Formula; Case; Theory; Remark; Result
densified amorphous SiO2 network; one CO molecule; rev-vdW-DF2 on r2SCAN+rVV10 geometries; "not checked against measurements; the glass is a bond-switching model"; median over 5 cells of the minimum solution energy (relative to the free gas, negative if bound) 0.00 eV
OSG (SiCOH) with one methyl group per three Si atoms (modeled as Si30C10O55H30); one Cl2 molecule; PBE0-D3(BJ) on r2SCAN+rVV10 geometries; "not checked against measurements; the glass is a bond-switching model"; median over 5 cells of the minimum solution energy (relative to the free gas, negative if bound) -0.49 eV
amorphous phase of HfO2; one Kr atom; r2SCAN+rVV10; "not checked against measurements; a learned potential made the glass"; "median over 5 cells of the minimum solution energy (relative to the free gas, negative if bound) 2.22 eV; median solution energy over 5 cells with zero-point correction (most favourable site in each, relative to the free gas, negative if bound) 2.25 eV"
B/P co-doped amorphous silica (3 B and 2 P per 14 Si, Si28B6P4O75 supercell); one He atom; PBE0-D3(BJ) on r2SCAN+rVV10 geometries; "not checked against measurements; the glass is a bond-switching model"; median over 5 cells of the minimum solution energy (relative to the free gas, negative if bound) -0.05 eV
amorphous phase of Si2N2O; one Kr atom; r2SCAN on r2SCAN+rVV10 geometries; "not checked against measurements; a learned potential made the glass; in some cells counted from a lower form of the glass"; median over 5 cells of the minimum solution energy (relative to the free gas, negative if bound) 0.98 eV
amorphous phase of Si3N4; one Kr atom; PBE0-D3(BJ) on r2SCAN+rVV10 geometries; "not checked against measurements; a learned potential made the glass"; median over 5 cells of the minimum solution energy (relative to the free gas, negative if bound) 1.61 eV
a-SiCN:H (39 at.% H, Si36N22C28H54); one Ne atom; PBE0-D3(BJ) on r2SCAN+rVV10 geometries; "not checked against measurements; the glass is a bond-switching model"; median over 5 cells of the minimum solution energy (relative to the free gas, negative if bound) -0.07 eV
amorphous phase of Si4O5N2; one Kr atom; r2SCAN+rVV10; "not checked against measurements; a learned potential made the glass"; "median over 5 cells of the minimum solution energy (relative to the free gas, negative if bound) 0.03 eV; median solution energy over 5 cells with zero-point correction (most favourable site in each, relative to the free gas, negative if bound) 0.04 eV"
a-SiO2 (1 OH per 6 Si, Si36O75H6 supercell); one H2 molecule; r2SCAN on r2SCAN+rVV10 geometries; "not checked against measurements; the glass is a bond-switching model"; median over 5 cells of the minimum solution energy (relative to the free gas, negative if bound) -0.04 eV
p-OSG (SiCOH) with 2 CH3 per 3 Si (cell composition Si27C18O45H54); one N2 molecule; r2SCAN+rVV10; "not checked against measurements; the glass is a bond-switching model"; "median over 5 cells of the minimum solution energy (relative to the free gas, negative if bound) -0.20 eV; median solution energy over 5 cells with zero-point correction (most favourable site in each, relative to the free gas, negative if bound) -0.19 eV"
a-SiCN:H (21 at.% H, Si46N32C26H28); one Cl2 molecule; r2SCAN on r2SCAN+rVV10 geometries; "not checked against measurements; the glass is a bond-switching model; for the intact gas, which may also react with the glass; in some cells the gas is partly an ion, which semilocal DFT favours"; median over 5 cells of the minimum solution energy (relative to the free gas, negative if bound) 0.19 eV
amorphous C96H54 (a-C:H, [H] = 36 at.%); one Ar atom; PBE0-D3(BJ) on r2SCAN+rVV10 geometries; "not checked against measurements; the glass is a bond-switching model"; median over 5 cells of the minimum solution energy (relative to the free gas, negative if bound) -0.21 eV
PSG with a 1:8 P:Si atomic ratio (modeled as Si32P4O74); one Ar atom; r2SCAN+rVV10; "not checked against measurements; the glass is a bond-switching model"; "median over 5 cells of the minimum solution energy (relative to the free gas, negative if bound) -0.25 eV; median solution energy over 5 cells with zero-point correction (most favourable site in each, relative to the free gas, negative if bound) -0.24 eV"
amorphous AlN; one N2 molecule; PBE0-D3(BJ) on r2SCAN+rVV10 geometries; "not checked against measurements; a learned potential made the glass; for the intact gas, which may also react with the glass; in some cells the gas is partly an ion, which semilocal DFT favours"; median over 5 cells of the minimum solution energy (relative to the free gas, negative if bound) 2.70 eV
a-Si:H with 10 at.% H (H12Si108 model); one Ne atom; r2SCAN on r2SCAN+rVV10 geometries; "not checked against measurements; a learned potential made the glass"; median over 5 cells of the minimum solution energy (relative to the free gas, negative if bound) 0.04 eV
amorphous phase of InGaZnO4; one H2O molecule; rev-vdW-DF2 on r2SCAN+rVV10 geometries; "not checked against measurements; a learned potential made the glass; for the intact gas, which may also react with the glass"; median over 5 cells of the minimum solution energy (relative to the free gas, negative if bound) -0.50 eV